Computed values

Compound & Space group & Case & Method & Remark & Result \\
\hline
the reaction Ti(N(CH3)2)2Cl2* + SiH3* → Ti(N(CH3)2)2Cl* + SiH3Cl* on Si/Ti-terminated C54-TiSi2(131) (axes a < b < c) & - & - & rev-vdW-DF2 & - & transition-state Ti–Cl bond length for the bond being broken 3.42 Å; Cl–Si distance in the transition state, forming bond 3.17 Å; abs(ν$_{imag}$) at the TS, rigid slab 216 cm^-1; transition-state net Bader charge of the adsorbate -0.89 e; ΔE$_{ZPE}$‡ for the forward reaction -0.02 eV \\
Pca2_1 ZrO$_2$ (001) slab in vacuum (6 cation layers) & - & polar axis c, 1×2 cell, with 2 × (OH⁻ added on the positive face and H⁺ added on the negative face), doped with 1 Ba for Zr and 1 O vacancy per 53 Å² cell, dopants in the outermost cation layer at the polarization's positive face & r²SCAN on r²SCAN+rVV10 geometries & not checked against measurements; includes a lasting rearrangement of the host; sensitive to the arrangement of H & doping-induced shift of the vacuum level at the positive polar face relative to that at the negative polar face 0.29 eV \\
gas-phase dissociative electron attachment e⁻ + Ti(NCO)(NMe2)3 → Ti(NCO)(NMe2)2 + NMe2⁻ & - & - & ωB97M-V//ωB97X-D3(BJ) & not checked against measurements & thermochemical threshold at 0 K 2.77 eV \\
amorphous Ga-Zn mixed oxide with a molar Ga-to-Zn ratio of 2:1 & - & O atom (bonded to 3 Ga at 1.82 to 1.91 Å), defect-free, quenched sample 7 & r²SCAN with semicore states & such values missed their lab check; a learned potential made the glass & C_Q(¹⁷O) 6.08 MHz \\
bixbyite Y$_2$O$_3$ & - & (V$_\text{O}$ + Ge$_\text{Y}$) complex, charge 0, spin 1/2, on the Y site with 6 O at a mean 2.28 Å, about C1 symmetry, nucleus: Y with 5 O at 2.16 to 2.35 Å, 3.68 Å from the atom with the most spin & HSE06 & this charge is never the stable one; the isotropic part lacks core polarization & A$_{iso}$(⁸⁹Y) -11.7 MHz; A$_{dip}$(⁸⁹Y) (A∥ = A$_{iso}$ + 2A_dip) -2.01 MHz \\
nitrogen vacancy with added fluorine near the interface between Si$_3$N$_4$ and (001) silicon & - & 2.1 Å into the amorphous Si3N4 from interface 1 & HISS & one site in one model; includes a wider rearrangement of the stack; not checked against measurements & binding energy of F relative to a free F atom (positive if bound), charge state -1 before and after binding 6.83 eV \\
Ca interstitial in a-SiOCN with 11% H & - & charge +2, mean over cells' lowest sites & r²SCAN & the glass is a bond-switching model & Bader charge on the Ca atom 1.71 e; net spin magnetization 0.0 μB \\
monoclinic HfO2 & P21/c & F on O's site next to Y on Hf's site, charge -1, spin 1/2, on the O site with 3 Hf at a mean 2.08 Å, about C1 symmetry, nucleus: Hf with 7 O at 2.04 to 2.24 Å, 3.53 Å from the atom with the most spin & DD-PBE0 on HSE06 geometries & - & Voronoi atomic spin population ρ 0.010 electrons \\
interstitial O in amorphous In-Ga-Zn-O with an In:Ga:Zn atomic ratio of 2:1:2 & - & at a site where it rests at charge 0 as a peroxide ion, with O bonded to Zn at 1.94 Å, Zn at 1.95 Å, and O bonded to Ga at 1.90 Å, Zn at 2.10 Å & HSE06 (relaxed in HSE06) & a learned potential made the glass; not checked against measurements, and a related check on crystals missed; one site in one model; includes a lasting rearrangement of the glass & (2-/0) CTL above the VBM 1.56 eV \\
Ru(0001)-(1×1)-H with H in all fcc hollows & - & N atom (in a molecule with no bond to the surface; bonded to 2 C and Si) of intact adsorbed trimethyl(pyrrolidino)silane, coverage 0.99 per nm² & PBEsol ΔSCF on r²SCAN+rVV10 geometries & not checked against measurements; the hole is probably overscreened in this small cell & core-level N 1s binding-energy shift (relative to N bonded to 2 C and Si in gaseous SiMe3(NC4H8), after adding the adsorbate-free surface's work function) -0.78 eV \\
3C-SiC & - & point defect Mn$_\text{Si}$, 3C polytype, charge -1, spin 2, about Cs symmetry, nucleus: C with 3 Si at 1.82 to 1.85 Å and 1 Mn at 2.02 Å, 2.02 Å from the atom with the most spin & r²SCAN on HSE06 geometries & - & Voronoi atomic spin population ρ 0.010 electrons \\
reaction SiH3N(CH3)2* → N(CH3)2* + SiH3* on Si-terminated IrSi(011) (axes b < a < c) precovered with 3.8 N(CH3)2 per nm² & - & 1.57 nm² cell & r²SCAN+rVV10//rev-vdW-DF2 & the same calculation in rev-vdW-DF2 missed its lab check on clean surfaces' barriers; the layer rearranges into a higher form than its reference, and a lower one may exist; it may split as it lands; only an estimate, as no saddle converged & activation energy from the adsorbed reactant 0.09 eV \\
pristine InP(110) & - & reaction Si2H6(g) → SiH3* + SiH3* (dissociative adsorption; SiH3 goes to the In atom and SiH3 to the P atom) at two top atoms that face each other across a trough (bare In and bare P), 1.47 nm² cell & transition-state theory on rev-vdW-DF2//r²SCAN+rVV10 & r2SCAN+rVV10 missed its lab check on barriers & log10 reaction rate (s⁻¹ per free site, from the gas, 1 Torr, 400 °C) -1.0; log10 reaction rate (s⁻¹ per free site, from the gas, 1 Torr, 550 °C) -0.5; log10 reaction rate (s⁻¹ per free site, from the gas, 1 Torr, 700 °C) -0.1; log_10 k(400 °C) for barrier crossing by the adsorbed reactant (k in s⁻¹) 5.4; log_10 k(550 °C) for barrier crossing by the adsorbed reactant (k in s⁻¹) 6.5; log_10 k(700 °C) for barrier crossing by the adsorbed reactant (k in s⁻¹) 7.3 \\
the aqueous cleavage of the W-O bond of WO2(OH)-OWO2OH (a cluster model of WO3) by HF & - & 4 further explicit waters, etchant at 1 mol/L, a path on which the metal first binds the new group & PBE0-D3(BJ)/SMD//B3LYP-D4 & this method missed its lab check; the metal has fewer neighbors than in many solids, so may react far more easily than its film; the metal may hold too few waters; ωB97M-V's barriers on metals are below measured ones; forms with a further bridge, which can be much lower, were left out & ΔG‡(25 °C, largest rise from reactants or any earlier minimum) 50.4 kJ/mol; base-10 logarithm of the per-bond Eyring rate in s⁻¹ at 25 °C and an etchant concentration of 1 mol L⁻¹ 4.0 \\
near-interface V_O–F complex for SiO$_2$ on polar-face 4H-SiC & - & 3.1 Å into the amorphous SiO2 from interface 1, the Si face, (0001), of 4H-SiC against SiO2 & TASK & one site in one model; shallow levels aren't counted & equilibrium charge state for E$_F$ = E$_{VBM}$ of 4H-SiC 1 e; q(E$_F$ = E$_C$), 4H-SiC -1 e \\
hexagonal La$_2$O$_3$ & P$\bar{3}$m1, No. 164 & point defect N$_\text{O}$, net spin 1 μB at charge +6 and 0 μB at charge +5, in a metastable form at charge +5 & HSE06 & it has rearranged away from the named sites; one charge is never the lowest (negative U); an unsure charge correction; from an extrapolated curve; such barriers missed their lab check, and real ones can be far lower & electron capture barrier from Marcus theory (initial charge state +6) 1.38 eV \\
β-Si3N4(10-10) with 4.5 NH2 and 4.5 NH per nm² & - & surface Si atom (bonded to 3 N, and to O of the adsorbate; 1.8 Å below the adsorbate-free surface's top heavy atom) beside reacted O3 (split into H2NO (with NH2 from the slab, with no bond to the surface) and O2 (on Si)), coverage 0.76 per nm² & r²SCAN on r²SCAN+rVV10 geometries & other products may be lower & ground-state Bader charge of Si 3.10 e; final-state Bader charge of Si, including the core-hole charge 3.11 e \\
monoclinic ZrO$_2$($\bar{1}$11) bearing 4.5 bridging OH per nm² (hydroxylated) & - & reaction O-Zr(OMe)3* + H2O → O-Zr(OH)(OMe)2* + MeOH (co-reactant's ligand exchange; following O-H* + Zr(OMe)4 → O-Zr(OMe)3* + MeOH; the grafted Zr is bonded to two O of the surface), 1.33 nm² cell & HSE06-D3(BJ)//r²SCAN+rVV10 & - & E$_{LUMO}$ of the reacted slab vs. vacuum (any gas-phase product removed) -1.30 eV \\
reaction Hf(MeCp)(NH3)* → Hf(MeCp)(NH2)* + H* on Hf/N-terminated HfN(100) & - & - & rev-vdW-DF2 & this method missed its lab check; the barrier may be too low, as DFT didn't follow the whole path & activation energy from the adsorbed reactant 0.26 eV \\
Al(CH$_3$)$_3$* → Al(CH$_3$)$_2$* + CH$_3$* step on a mixed Al/Rh-terminated RhAl(110) slab carrying 3.0 co-adsorbed CH$_2$CHCH$_2$ per nm² & - & 1.01 nm² cell & harmonic transition-state theory on RPBE//rev-vdW-DF2 & the barrier may be too high, as the path starts above the reactants' lowest state; the saddle has no imaginary mode on a rigid slab; the layer rearranges into a higher form than its reference, and a lower one may exist & 300 °C reverse rate constant per site at unit coverages, log10(k/s⁻¹) -1.5; log10 of the unblocked reaction probability per gas-surface encounter at 300 °C (no blocking by the layer) -17.8 \\
otherwise clean Ge(001)-2×1 & - & reaction SiCl3* → SiCl2* + Cl* (decomposition of an adsorbed fragment; the group's Cl moves to a surface Ge atom that is bonded to its site, and its Si atom bonds to a surface Ge atom that is bonded to its site) at neighbouring atoms of two dimers in one row (Ge-SiCl3 and Ge-Cl), 2.56 nm² cell & rev-vdW-DF2//r²SCAN+rVV10 & r2SCAN+rVV10 missed its lab check on barriers; a state with two lone dangling bonds may have a lower, spin-polarized form & ΔE‡ 0.89 eV; barrier for the reverse reaction 0.34 eV \\
CH$_3$CC* → CH$_2$CC* + H* on Co/Si-terminated CoSi$_2$(110) & - & - & rev-vdW-DF2 & - & transition-state C–H bond length for the bond being broken 1.70 Å; abs(ν$_{imag}$) at the TS, rigid slab 813 cm^-1; transition-state net Bader charge of the adsorbate -1.61 e; ΔE$_{ZPE}$‡ for the forward reaction -0.16 eV \\
polar Pca2₁ Hf$_{0.5}$Zr$_{0.5}$O$_2$ with cation-site fractions of 12.5% La and 6.25% Mo & - & stress-free, one quasi-random Hf13Zr13La4Mo2O64 cell, uniform polarization reversal through the tetragonal structure & LDA & not checked against measurements; probably an upper bound & transition-state energy for polarization switching, relative to the initial polar state 13.2 meV per formula unit \\
HfC & Fm$\bar{3}$m, No. 225 & point defect Ta$_\text{i}$ & r²SCAN & - & Bader charge on Ta 1.30 e; magnetic moment on the Ta atom 0 μB; relaxation volume ΔV$_{rel}$ 29.2 Å3; minimum Ta-C distance 2.01 Å; minimum Ta-Hf distance 2.48 Å \\